Simulation summary

BiInO4 (P21/c)
functional: r2SCAN meta-GGA
theoretical minimum direct band gap: 0.19 eV

half-Heusler TiIrAs, (110)-oriented surface
functional: r2SCAN meta-GGA
ionization potential (IP): 4.26 eV

Y2HfSi (C2/m)
functional: r2SCAN meta-GGA
maximum local magnetic moment: 0.36 μ_B
saturation magnetisation μ_0M_s: 0.00 T
magnitude of the spin polarization at the Fermi level: 0.00 %

Be2AlO2N (R3m, No. 160)
functional: HSE06 hybrid DFT
theoretical bandgap energy: 6.84 eV